crystal & symmetry & theory & cell length a [angstrom] & lattice parameter c [angstrom] \\
\hline
In$_5$Cu & I4/mcm & PBEsol & 6.951 & 11.32 \\